Computed values

ωB97X-D3(BJ) predicts that gaseous Ir(SiClF2)Cl2 has a dipole moment of 1.75 D. ωB97X-D3(BJ) gives gaseous AlH(OH)2 a dipole moment of 1.34 D. ωB97X-D3(BJ) gives gaseous GeH3PH2 a dipole moment of 0.74 D. ωB97X-D3(BJ) gives gaseous SiCl2F2 a dipole moment of 0.66 D. ωB97X-D3(BJ) predicts that gaseous GeCl3SCH3 has a dipole moment of 2.40 D. ωB97X-D3(BJ) gives gaseous IrCl2F4 a dipole moment of 2.54 D. ωB97X-D3(BJ) predicts that gaseous SiH(CH3)2(NH2) has a dipole moment of 0.55 D. ωB97X-D3(BJ) predicts that gaseous MoO2(OOH)I has a dipole moment of 2.54 D. ωB97X-D3(BJ) gives gaseous Ni(CH3N(CH3)NH)Cp a dipole moment of 3.88 D. ωB97X-D3(BJ) predicts that gaseous Sc(MeCp)2Cl has a dipole moment of 2.97 D. ωB97X-D3(BJ) predicts that gaseous Pt(N(CH3)2)(CH3)(cod) (cod: 1,5-cyclooctadiene) has a dipole moment of 3.65 D. ωB97X-D3(BJ) gives gaseous Ir(Me-amd)(C2H5)I(CO)2 (Me-amd: N,N'-dimethylacetamidinate) a dipole moment of 4.99 D. ωB97X-D3(BJ) predicts that gaseous B(CH2CH3)3 has a dipole moment of 0.02 D. ωB97M-V without VV10//ωB97X-D3(BJ) predicts that gaseous VH(NHMe)3 (name: hydridotris(methylamido)vanadium) has a dipole moment of 2.08 D. ωB97X-D3(BJ) gives gaseous Ti(N(CH3)2)2(SiCl3)Cl a dipole moment of 5.24 D. ωB97X-D3(BJ) predicts that gaseous RuHCl5 (remark: spin-contaminated; a species has a lower, rearranged form) has a dipole moment of 0.42 D. ωB97X-D3(BJ) gives gaseous Cu(CH3O)(vtms) (vtms: vinyltrimethylsilane, SiC5H12) a dipole moment of 4.97 D. ωB97X-D3(BJ) gives gaseous Sc(NH2)2Br a dipole moment of 3.43 D. ωB97X-D3(BJ) gives gaseous Sc(CH3)3 a dipole moment of 0.57 D. ωB97X-D3(BJ) predicts that gaseous Ir(cyclo[CH2CH2CHCHCH2CHCHCH])Cp has a dipole moment of 1.19 D.